compound & symmetry & method & E$_{ads}$ of intact H$_{2}$S with the calculation's own functional [eV] \\
\hline
ScBiS$_{3}$(10-1) slab & P2$_{1}$/m & r2SCAN+rVV10 & -0.78 \\
CdAg$_{2}$SiTeSe$_{3}$(010) slab & Cm & r2SCAN+rVV10 & -0.87 \\